Calculated properties

Crystal & Case & Method & Remark & Ta Bader charge (ground state) [e] & Bader charge of Ta with the core hole (hole charge included) [e] & Range (max − min) of Ta 4f7/2 shifts over like atoms in the initial-state approximation [eV] \\
\hline
bare cubic TaN(100), distorted & surface Ta atom (bonded to H and 4 N, and to Si of the adsorbate; 0.5 Å below the adsorbate-free surface's top heavy atom; one of 2 alike) beside reacted trisilylamine (split into SiH2 (on N and Ta), 3 × H (on Ta) and H4NSi2 (on N and Ta)), coverage 0.65 per nm² & r²SCAN on r²SCAN+rVV10 geometries & the thin slab distorts; the surface is metastable, as it has a lower form; other products may be lower & 1.54 & 0.95 & 0.27 \\